Calculated properties

Crystal	Case	Method	Remark	Nuclear quadrupole coupling constant C_Q of ¹⁷O [MHz]
a-InGaZnO4 cooled at a rate of 270 × 10¹² K/s	O atom (bonded to 1 In, 1 Ga and 2 Zn at 1.90 to 2.17 Å), defect-free, melt-quenched sample 2	r²SCAN with semicore states	such values missed their lab check; a learned potential made the glass	2.81